Calculated properties

When Zn on the Si site (ZnSi) in 4H-carborundum (4H, Si(h) site, neutral charge state, 2 unpaired electrons) is calculated with r2SCAN + T-matrix (remark: not checked against measurements; leaves out scattering by the defect's spin or reorientation; rough, as its electronic state depends on the k-points), the resonance frequency for phonon scattering is 4.9 THz.